methyl-capped low-cristobalite SiO₂(101) with 2.4 trimethylsiloxyl groups and 2.4 OH per nm², etch step (*O)Si(CH3)3 + HF(g) + MeOH(g) → (*O)SiF(CH3)2 + CH3OH(g) + CH4(g) (HF replacing CH3, with MeOH as the proton's relay), 1.63 nm² cell by transition-state theory on rev-vdW-DF2//r2SCAN+rVV10 (remark: r2SCAN+rVV10 missed its lab check on barriers) -> log10 of the rate constant of crossing the barrier in s⁻¹ (from the adsorbed state, 25 °C) -23.6, log10 of the rate constant of crossing the barrier in s⁻¹ (from the adsorbed state, 250 °C) -8.4, log10 of the rate constant of crossing the barrier in s⁻¹ (from the adsorbed state, 600 °C) -0.2
pristine β-Ga₂O₃(010), Cl atom (in Cl4Ta; bonded to Ta, and to Ga of the surface; Cl-Ta 2.40 Å, Cl-surface Ga 2.36 Å; one of 2 alike) of reacted TaCl5 (split into Cl4Ta (on Ga and O) and Cl (on Ga)), coverage 0.73 per nm² by HSE06 ΔSCF on r2SCAN+rVV10 geometries (remark: its lab check passed, but had no case like this; the surface is metastable, as it has a lower form; other products may be lower) -> core-level Cl 2p3/2 binding energy (from the vacuum level of the adsorbate-free surface, calibrated to one measured line) 205.56 eV
gas-phase dissociative ionization e⁻ + Nb(SiMe3)F4 → NbF4 + SiMe3⁺ + 2 e⁻ by PBE0-D3(BJ)//ωB97X-D3(BJ) (remark: not checked against measurements) -> thermochemical threshold energy at 0 K 8.19 eV
single Au atom adsorbed on Cu(111) at a biaxial strain of −3% by r2SCAN+rVV10 -> distance to the nearest Cu atom (at its lowest site) 2.50 Å, height above the clean surface's outermost atom (at its lowest site) 2.02 Å, Bader charge (at its lowest site) -0.28 e, magnitude of its Hirshfeld spin moment (at its lowest site) 0.00 μB, energy in the hcp hollow less that in the fcc hollow 0.011 eV
luzonite-type Ga₃AlAs₄, Ta at an interstitial site, an ordered alloy by HSE (remark: a lower state may be missing; spin-orbit coupling matters here, and is left out; less sure for a partly filled d or f shell; this method missed its lab check) -> transition level above valence band (+2/+1) 0.91 eV, transition level below conduction band (+2/+1) 0.76 eV, transition level above valence band (+1/0) 1.32 eV, transition level below conduction band (+1/0) 0.35 eV
Si(110) with adsorbed H covering the rest of the surface, band of the antisymmetric deformation of GeH3 bonded to Ge (2 modes per cell) at the reacting site after the step GeH4(g) → GeH3* + H* (at two bonded surface atoms (bare Ge and bare Ge)), 1.3 nm² cell by rev-vdW-DF2 (remark: not checked against measurements; the product may have lower forms) -> infrared intensity (per cell, field normal to the surface) 2.4 km/mol
reaction AlH(CH₃)₂Cl* + Cu* → AlH(CH₃)Cl* + Cu(CH₃)* on Al/Cu-terminated θ-CuAl₂(101) by optB88-vdW//rev-vdW-DF2 (remark: the same calculation in rev-vdW-DF2 missed its lab check; a bond is so stretched that an adsorbate may be little more than its pieces; the saddle is only one stage's, and another may be higher; the barrier may be far too high, as the path may not begin at the reactant's lowest pose; DFT didn't follow the whole path) -> activation barrier from the separately adsorbed reactants 0.86 eV
Mo(110) (clean surface), Br atom (bonded to 3 Mo of the surface; one of 3 alike) of reacted SiBr4 (split into BrSi (on Mo) and 3 × Br (on Mo)), coverage 0.89 per nm² by PBEsol ΔSCF on r2SCAN+rVV10 geometries (remark: not checked against measurements; other products may be lower) -> core-level Br 3d5/2 binding-energy shift (relative to Br bonded to Si in gaseous SiBr4, after adding the adsorbate-free surface's work function) -2.07 eV
non-crystalline HfOF₂, reaction HfI4* → Hf vacancy + HfI4(g) at a top Hf atom (originally bonded to 6 F), 1.39 nm² cell by HSE06-D3(BJ)//r2SCAN+rVV10 (remark: not checked against measurements; a state may be metastable; one site of one small amorphous model) -> desorption energy of the etch product 2.12 eV
Ti(0001) (clean surface), Ru atom (in O2Ru; bonded to 2 O, and to 2 Ti of the surface) of reacted RuO4 (split into ORu (on Ti) and 3 × O (on Ti)), coverage 0.84 per nm² by PBEsol ΔSCF on r2SCAN+rVV10 geometries (remark: its lab check passed, but had no case like this; its calibration, in a metal, may not carry over; other products may be lower; less sure for a transition metal in a compound) -> core-level Ru 3d5/2 binding energy (from the Fermi level, calibrated to one measured line) 279.09 eV
β-Si3N4 (space group P63/m), Ir on Si's site, charge 0, spin 1/2, about Cs symmetry, nucleus: N with 3 Si at 1.72 Å, 4.41 Å from the atom with the most spin by DD-PBE0 on HSE06 geometries -> isotropic ¹⁴N hyperfine coupling a 3.73 MHz, axial ¹⁴N hyperfine coupling b (A∥ = a + 2b) 0.82 MHz, quadrupole coupling eQVzz/h of ¹⁴N -2.24 MHz, net spin on the atom (in its Voronoi cell) 0.014 electrons
Al₃Zr (space group I4/mmm, tetragonal), freestanding 2.8 nm (001) film, D023 structure, 19 atomic layers, both faces Al-terminated and cut 2.14 Å above the next Al/Zr layer, 300 K, current along [110] by PBEsol + non-self-consistent spin-orbit coupling on rescaled r2SCAN geometries (remark: not checked against measurements) -> ballistic conductance per width 16.4 G₀/nm, ballistic conductance per cross-sectional area 0.456 ×10¹⁵ S/m², ratio to the bulk's ballistic conductance per area 1.05, ratio to the bulk's conductivity (at the same constant relaxation time) 0.951
amorphous multicomponent oxide with In, Ga and Zn cations in a mole ratio of 2:3:1, Ga atom (bonded to 4 O at 1.84 to 1.91 Å), defect-free, quenched sample 4 by HSE06 on r2SCAN geometries (remark: such values missed their lab check; a learned potential made the glass) -> quadrupole coupling C_Q of ⁷¹Ga 12.6 MHz
anatase TiO₂ (space group I4₁/amd, tetragonal), Bi substitutional on Ti, net spin 0 μB at charge +1 and 1 μB at charge 0 by r²SCAN (remark: one charge is never the lowest (negative U); such values missed their lab check) -> relaxation energy (charge +1, from the geometry of charge 0) 0.88 eV, Huang Rhys factor (charge +1, from the geometry of charge 0) 14, effective phonon energy (charge +1, along the +1/0 configuration coordinate) 56 meV, relaxation energy (charge 0, from the geometry of charge +1) 0.79 eV, Huang Rhys factor (charge 0, from the geometry of charge +1) 13, effective phonon energy (charge 0, along the +1/0 configuration coordinate) 51 meV
CH₂/Ru(0001) precovered with dmbd at a density of 1.3 nm⁻², 1.59 nm² cell, dmbd: 2,3-dimethylbutadiene by r2SCAN+rVV10//rev-vdW-DF2 (remark: the same calculation in rev-vdW-DF2 missed its lab check on clean surfaces) -> formation energy (against CH4(g) and H2(g)) 0.45 eV
the reaction CHC* → CH* + C* on Ir(111) precovered with 5.8 N per nm², 1.03 nm² cell by harmonic transition-state theory on optB88-vdW//rev-vdW-DF2 (remark: the same calculation in rev-vdW-DF2 missed its lab check on clean surfaces' barriers) -> log10 of the backward rate constant in s⁻¹ (300 °C, per site at unit coverages) 2.5